Computed values

crystal	space group	system	functional	remark	result
ZrSi2	Cmcm	Cr on Zr's site, rich limits set by the pure elements or spontaneous vacancies, ignoring other compounds	RPBE on r2SCAN geometries	not checked against measurements; may not be converged with the cell's size	solution energy of Cr under Zr-rich conditions, relative to bulk Cr 2.51 eV; solution energy of Cr under Si-rich conditions, relative to bulk Cr 0.85 eV
SiH3(NiPr2) on clean monoclinic HfO2(001)	-	molecularly adsorbed at 0.95 per nm²	r2SCAN+rVV10	the surface is metastable, as it has a lower form; at best metastable, as a reacted form is lower in r2SCAN+rVV10; a bond of the surface opens	shortest interfacial Si-Hf bond, adsorbate Si to substrate Hf 2.94 angstrom; shortest interfacial H-Hf bond, adsorbate H to substrate Hf 2.01 angstrom; shortest interfacial Si-O bond, adsorbate Si to substrate O 1.68 angstrom; largest Si-H bond length change upon adsorption 0.147 angstrom; largest Si-N bond length change upon adsorption -0.030 angstrom